Calculated properties

rev-vdW-DF2 gives ZrTiS₃Se in P3m1 (+1.8% shear strain between [1-100] and [0001]) an energy relative to the unstrained cell of 0.260 meV/atom and a shear stress of 0.223 GPa.